First-principles data

r2SCAN+rVV10 gives the reaction Si-N + H2 → Si-H + H-N of one molecule with one Si-N bond in amorphous SiOCN with 11% H (modelled as Si40O40N18C10H14) (at one 1.73 Å bond picked for a low transition state, with the attacked Si bonded to 2 O, 1 N and 1 C, and the leaving N to 3 Si at angles of 107° and 135° to the bond) (remark: the glass is a bond-switching model) a ZPE correction to the energy of the unreacted molecule next to the bond (relative to the free gas and bare glass) of 0.04 eV.

ωB97M-V/SMD//B3LYP-D4 gives the aqueous cleavage of the Zr-O bond of Zr(OH)3-OZr(OH)3 (a cluster model of ZrO2) by H2PO4⁻ (3 further explicit waters, etchant at 1 mol/L, an alternative to the lowest path found, a path on which the metal first binds the new group) (remark: this method missed its lab check; the metal has fewer neighbors than in many solids, so may react far more easily than its film; the metal may hold too few waters; ωB97M-V's barriers on metals are below measured ones; forms with a further bridge, which can be much lower, were left out) a ΔG‡(25 °C, largest rise from reactants or any earlier minimum) of 58.7 kJ/mol.

r2SCAN meta-GGA predicts that the γ-line for a rigid shift of 1/3[-12-10] on the (10-10) plane of InN (space group P6<sub>3</sub>mc, no. 186) (slip plane between atomic planes 2.05 Å apart, n = 10×10²⁰ cm⁻³) has a length of the slip vector, b of 3.548 angstrom.

optB88-vdW//rev-vdW-DF2 predicts that the reaction RuCp2* → Ru(Cp)* + (Cp)* on Ru(10-15) (remark: this method puts whole depositions too far uphill) has a ΔE of reaction with adsorbates at infinite separation of -1.76 eV.

ωB97M-V without VV10//ωB97X-D3(BJ) gives gaseous GaCl2(dmp) (name: dichloro(3-dimethylaminopropyl)gallium) a μ of 6.32 D.

LAK gives Cu<sub>4</sub>Sc<sub>3</sub>Si<sub>4</sub> (space group Immm, no. 71) (relaxed using the r2SCAN functional, a the shortest axis and c the longest) a Fermi velocity averaged over the Fermi surface of 5.86 ×10⁵ m/s.

LAK on r2SCAN geometries predicts that an In atom (bonded to 6 O; 2.90 Å from the defect) at interstitial H (charge +1; as a hydroxyl; nearest metals Zn at 2.5 Å, Zn at 2.7 Å, Ga at 2.8 Å, In at 2.8 Å and In at 2.9 Å) in amorphous In-Ga-Zn oxide (In:Ga:Zn = 2:2:1) (remark: such values missed their lab check, which had only other elements; a learned potential made the glass) has a ¹¹⁵In quadrupolar coupling constant C_Q of -242 MHz.

r2SCAN+rVV10//rev-vdW-DF2 gives Al–CH<sub>3</sub>CH(CH<sub>2</sub>)CH<sub>3</sub> bond cleavage in Al(CH<sub>3</sub>CH(CH<sub>2</sub>)CH<sub>3</sub>)2Cl* giving Al(CH<sub>3</sub>CH(CH<sub>2</sub>)CH<sub>3</sub>)Cl* + CH<sub>3</sub>CH(CH<sub>2</sub>)CH<sub>3</sub>* on the Al termination of Al<sub>3</sub>Ti(110) (remark: this method puts whole depositions too far uphill) a ΔE of reaction with adsorbates at infinite separation of -0.09 eV.

r2SCAN+rVV10 on rescaled rev-vdW-DF2 geometries gives interstitial phosphorus just below the rhodium (110) surface (1.6 P nm⁻², minimum-energy site for 2.15 Å ≤ depth ≤ 4.3 Å) (remark: the same calculation in rev-vdW-DF2 missed its lab check on pure metals; metastable, as a structure with a displaced host atom lies lower) an E<sub>abs</sub> = E(host + P) − E(host) − [E(PH<sub>3</sub>, gas) − 3/2 E(H<sub>2</sub>, gas)] of 0.86 eV and an energy difference ΔE with respect to P at the surface adsorption site of 3.65 eV.

r2SCAN+rVV10 gives single Re atom on freestanding pristine hexagonal bilayer SiO<sub>2</sub> (remark: not checked against measurements) an out-of-plane migration barrier through the layer from the landing site of 1.18 eV.

r2SCAN meta-GGA predicts that an O atom (bonded to 1 In, 1 Ga and 1 Zn; 1.98 Å from the defect) at interstitial H (charge +1; as a hydroxyl; nearest metals In at 2.6 Å, In at 2.6 Å, In at 3.0 Å, Ga at 3.0 Å and Zn at 3.3 Å) in amorphous InGaZnO4 of low density (4.75 g/cm³) (remark: not checked against measurements; a learned potential made the glass; without the cell's charged background, about 0.2 eV higher per unit of positive charge; with the core hole its sign may differ) has an initial-state O 1s core-level binding energy shift relative to the O average in the defect-free film of -0.15 eV and an initial-state O 1s core-level shift (CLS) from the same atom's binding energy in the pristine structure of 0.40 eV.

optB88-vdW//r2SCAN+rVV10 gives the reaction Ru(C6H6)(chd·H)* + H2 → RuH(C6H6)(chd·H)* + H* (with that H on an atom that held the fragment) on amorphous Si3N4 with 4.3 NH2 and 4.3 NH per nm², carrying the product of N-H* + Ru(C6H6)(chd) → N-Ru(C6H6)(chd·H)* (A = 1.16 nm² per cell) (remark: not checked against measurements; a lower path may exist; its edge-sharing tetrahedra may be unusually reactive; one patch of a glass that a learned potential made; the precursor's own reaction is doubtful; the slab has a lower form) a ΔE‡ (from the adsorbed state) of 0.51 eV, a transition-state energy relative to the separated reactants of 0.34 eV and a max ΔE‡ from a minimum on the path of 0.81 eV.

rev-vdW-DF2 predicts that Al(C<sub>2</sub>H<sub>5</sub>)/CoAl(110) with mixed Al/Co termination has a Bader charge on the adsorbate (net) of 0.89 e, a ΔΦ upon adsorption (1 adsorbate per 0.91 nm²) of -0.33 eV and a highest harmonic vibrational frequency of the adsorbate of 2992 cm⁻¹.

r2SCAN-D4//ωB97X-D3(BJ) predicts that the gas-phase dissociative electron attachment e⁻ + RhOI2 → RhI2⁻ + O (remark: not checked against measurements) has a minimum energy thermochemically required for the reaction at 0 K of 0.85 eV.

HSE06 on r2SCAN+rVV10 geometries predicts that a free-standing (110) film of 8 cation layers cut from polar orthorhombic (Pca21) ZrO2 (polar axis c, at +1.5% biaxial strain, bare) (remark: not checked against measurements; the k-mesh can miss a band edge) has an E<sub>ea</sub> relative to the bulk conduction-band edge (mean of both sides) of 1.33 eV.

r2SCAN meta-GGA gives an O atom (neighbours Zn at 1.86 Å (which has 3 O), Zn at 1.90 Å (4 O), Zn at 1.94 Å (4 O); 2.72 Å from the defect) at an O vacancy holding one H (charge -1; as H on metal; the missing O was bonded to 1 In, 1 Ga and 1 Zn; nearest metals Ga at 2.1 Å, Zn at 2.3 Å, Zn at 3.1 Å, In at 3.4 Å and Zn at 3.5 Å) in amorphous In-Ga-Zn oxide (In:Ga:Zn = 1:3:6) (remark: such values missed their lab check; a learned potential made the glass; it may ionize in a larger cell; metals trap two of the electrons, and in HSE06 such forms are almost never as stable as charge +1) a ¹⁷O quadrupolar coupling constant C_Q of 4.39 MHz and an EFG asymmetry parameter η of 0.24.

transition-state theory on HSE06-D3(BJ)//r2SCAN+rVV10 (no better than guessing on published processes) gives the initial uptake of dichlorobis(cyclopentadienyl)hafnium with no inhibitor on natively oxidized Cu (modeled by Cu<sub>2</sub>O(100), 5.6 μ-OH/nm²) vs amorphous SiO<sub>2</sub> (4.1 OH/nm²) (precursor pressure of 10 Pa) (remark: r2SCAN+rVV10 missed its lab check on sticking probabilities; first steps on ideal surfaces, not a film's selectivity; one patch of a glass that a learned potential made; the reference surface relaxed to a lower form; the slab has a lower form; this approach missed its lab check on selectivity; uptake on SiO2 may be too low) a log10 of the uptake rate on oxidised Cu over that on SiO<sub>2</sub> at 250 °C of 2.8 and a log10 of the uptake rate on oxidised Cu over that on SiO<sub>2</sub> at 350 °C of 3.3.

B3LYP-D4/C-PCM predicts that the intermediate in the aqueous cleavage of the Si-H bond of Si-H on the dimer of a nine-atom cage cut from Si(100) and capped with H (a cluster model of silicon) by HF2⁻ (3 further explicit waters, etchant at 1 mol/L, associative path; at this point: adduct) has a Si–H distance to the leaving group of 1.498 angstrom, a length of the new Si-F bond of 1.921 angstrom and an angle subtended at the central atom by the added group and the leaving group of 86 deg.

DD-PBE0 on HSE06 geometries gives the (Al<sub>Si</sub> + N<sub>O</sub>) complex in quartz (O<sub>2</sub>Si) (space group P3<sub>2</sub>21, no. 154) (charge 0, spin 1, about C1 symmetry, nucleus: Si with 3 O at 1.59 Å and 1 N at 1.77 Å, 1.77 Å from the atom with the most spin) a ∫(ρ↑ − ρ↓) dV over the atom's Voronoi cell of 0.007 electrons.

HSE06 on r2SCAN+rVV10 geometries predicts that dysprosium-doped GaN, rocksalt phase, doping level 25% of cation sites (zero stress, one Ga<sub>36</sub>Dy<sub>12</sub>N<sub>48</sub> special quasirandom structure (SQS)) (remark: this method missed its lab check; 4f levels left out) has a calculated band gap (counting any defect levels) of 2.60 eV.

HSE06 hybrid DFT gives a C atom (bonded to 1 C at 1.57 Å and 3 Si at 1.92 to 1.95 Å; 1.6 Å from the defect's centre; 1.3 Å into the 4H-SiC from the interface at the Si face (0001) of 4H-SiC) at a C dangling bond (backed by three C, a C on a Si site of the top layer) (charge 0; spin moment 1 μB; 1.1 Å into the 4H-SiC from the interface at the Si face (0001) of 4H-SiC) in a stack of SiO2 on the polar faces of 4H-SiC (model 4) (remark: one small model of the interface) a ground-state intrinsic atomic orbital charge q<sub>IAO</sub> of C of -0.78 e.

LC-ωPBE-D3(BJ)/SMD//B3LYP-D4 predicts that the aqueous SiH<sub>3</sub>-SnH<sub>3</sub> + F⁻ reaction (Si–Sn cleavage, SiGeSn cluster model) (3 extra explicit H2O, [etchant] = 1 M, associative pathway) (remark: this method missed its lab check) has a ΔG‡(25 °C, largest rise from reactants or any earlier minimum) of 76.6 kJ/mol and a lg(k/s⁻¹) per bond from Eyring theory at 25 °C and c(etchant) = 1 mol/L of -0.6.

HSE06+D3(BJ) predicts that an O dangling bond (backed by two Hf) with F in place of the O near the interface of amorphous HfO2 on monolayer WSe2 (a-HfO<sub>2</sub> side of interface 1, d = 1.1 Å) (remark: one site in one model) has a total spin magnetisation in charge state 0 of 0.00 μ_B, a shortest interatomic distance from the F atom to a bonded neighbour, Hf, charge state 0 of 2.051 angstrom and a partial charge of the fluorine atom from intrinsic atomic orbitals, charge state 0 of -0.51 e.

ωB97M-V//r2SCAN+rVV10 predicts that F2 adsorbed on bare MgO(100) (coverage 0.71 per nm², reacted: split into 2 × F (on Mg), 1 F-F bond opened) (remark: not checked against measurements) has a reactive chemisorption energy, gas-phase reference (negative = exothermic) of -4.24 eV.

HISS predicts that a vacancy of C in C (space group Fd-3m) (net spin 1 μB at charge +1 and 0 μB at charge 0) (remark: the spin is unsure; may be a broken-symmetry spin state; such values missed their lab check) has a full width at half maximum of the emission band at 0 K for electron capture at charge +1 of 0.26 eV and an emission FWHM at 0 K for hole capture in charge state 0 of 0.26 eV.

r2SCAN meta-GGA predicts that the (Ba<sub>Hf</sub> + N<sub>O</sub>) complex in m-HfO<sub>2</sub> (charge +2, at a 3-fold site of O, C1 symmetry, local vibrational mode: the highest of 2, mainly a stretch of O-N) (remark: its lab check passed, but had no case like this) has a harmonic frequency ω of 1122 cm⁻¹, a harmonic LVM frequency (defect nitrogen as ¹⁵N instead of ¹⁴N) of 1099 cm⁻¹ and a harmonic vibrational frequency with ¹⁸O substituted for ¹⁶O at an O site 1.34 Å from the defect N atom of 1104 cm⁻¹.

r2SCAN meta-GGA predicts that B19 MoRh (space group Pmma) (remark: not checked against measurements; the lattice has imaginary phonons at 295 K in one or more functionals) has a PDOS_Mo-s(E<sub>F</sub>)/ΣPDOS(E<sub>F</sub>) of 4 %, a Mo-p fraction of the projected DOS at the Fermi energy of 2 %, a Mo d-state weight in the summed PDOS at E<sub>F</sub> of 56 %, a PDOS_Rh-s(E<sub>F</sub>)/ΣPDOS(E<sub>F</sub>) of 3 %, a Rh-p fraction of the projected DOS at the Fermi energy of 3 % and a Rh d-state weight in the summed PDOS at E<sub>F</sub> of 31 %.

r2SCAN molecular dynamics gives the recoil ejection of F from the surface of F-substituted H:Si(100)-(2×1) (6.8 F/nm² replacing H, originally one H per dimer atom) (F knocked outward at 0° to the surface normal, no atom higher, 1 F-Si bond to the substrate, 1.18 nm² supercell at 0 K) (remark: not checked against measurements) an estimated kinetic energy remaining in the outward motion of F once free of the surface, given a recoil of 6.914 eV of 0.19 eV and an estimated kinetic energy remaining in the outward motion of F once free of the surface, given a recoil of 8.307 eV of 1.87 eV.

r2SCAN+rVV10 predicts that a parallel-aligned MoS<sub>2</sub> bilayer undergoing in-plane interlayer translation from AbA BcB to AbA CaC registry (at 8 GPa vertical pressure, sites listed from the bottom up, capitals for anions) (remark: not checked against measurements) has a formation energy of a shear domain wall within the FK model of 1.777 eV/nm, an E<sub>DW</sub> (tensile wall, FK model) of 2.902 eV/nm and a tensile domain wall width (Frenkel-Kontorova model) of 3.44 nm.

ωB97M(2)//PBE0-D3(BJ) predicts that the gas-phase reaction Sb(OiPr)3 → Sb(OiPr)2 + OiPr (remark: not checked against measurements) has a bond dissociation enthalpy (BDE) at 298 K of 333.7 kJ/mol.

r2SCAN meta-GGA gives an O atom (bonded to 3 In; 3.95 Å from the defect) at an O vacancy holding two H (charge 0; as two H on metals; the missing O was bonded to 4 In; nearest metals In at 1.9 Å, In at 2.2 Å, In at 2.4 Å, In at 2.4 Å and Ga at 3.4 Å) in a-InGaZnO (In:Ga:Zn = 3:1:2) (remark: such values missed their lab check; a learned potential made the glass) a ¹⁷O quadrupolar coupling constant C_Q of 5.32 MHz and an EFG asymmetry parameter η of 0.51.

r2SCAN+rVV10 gives a free-standing (100) film of 3 cation layers cut from polar orthorhombic (Pca21) Hf0.5Zr0.5O2 (polar axis c, Hf and Zr in alternate planes, bare, faces named by its polarization as cut) (remark: not checked against measurements; the film left that phase as it relaxed, and what it became depends on the search) an average bond length d<sub>avg</sub> in cation layer 1 counted from the face on the positive side of the polarization of 2.038 angstrom, an average bond length d<sub>avg</sub> in cation layer 2 counted from the face on the positive side of the polarization of 2.078 angstrom and an average bond length d<sub>avg</sub> in cation layer 3 counted from the face on the positive side of the polarization of 2.038 angstrom.